{"formula": "Pt4Ni5", "case": "slab cut parallel to the (100) plane, approximately 8 Å thick, {110} in cubic notation, with copper replacing the outermost nickel", "xc": "HSE06", "remark": "doubtful: the cells may be in different spin or electronic states, so their differences needn't come from the stated change", "net magnetic moment [μB/atom]": 0.47}
{"formula": "Be6Hg2MgZn3Te12", "sg": "Cm", "xc": "HSEsol", "remark": "doubtful: it includes the strain energy of another functional's geometry", "energy of mixing from Be3HgZn2Te6 and Be3HgMg2Te6 in the P3m1 structure [meV/atom]": 2.399}
{"formula": "MgCd2S3", "case": "slab cut parallel to the (10-10) plane, roughly 10 Å in thickness, corresponding to a {211} face of the cubic parent", "xc": "N12-SX", "electron affinity [eV]": 4.04}
{"formula": "Au2Cu2Sn", "sg": "P4/mbm", "case": "(100) surface, 3.5 Å film", "xc": "HSE06", "remark": "doubtful", "work function [eV]": 4.35}
{"formula": "CoPtNiAl (11-20) surface", "sg": "R3m", "case": "t_film = 4.0 Å", "xc": "r²SCAN", "density of states within about 0.2 eV of the Fermi level [states/eV per atom]": 0.599, "spin polarisation near the Fermi level [%]": -30.74, "largest spin moment on one atom [μB]": 1.896}
{"formula": "MgPbS2", "sg": "R-3m", "case": "(11-20) surface, 3.9 Å film", "xc": "HSE06", "surface energy [J/m2]": 0.21}
{"formula": "VPt8 (110) surface", "sg": "I4/mmm", "case": "t_film = 17.6 Å", "xc": "HSE06", "calculated band gap [eV]": 0.00}
{"formula": "C15 TiCo2", "case": "chromium substitutional on cobalt (CrCo), 6.25% Cr-doped", "xc": "r²SCAN", "lattice constant a [Å]": 6.595, "mean distance from the doped site to its 6 nearest neighbours [Å]": 2.291, "change in volume per atom [%]": 0.737}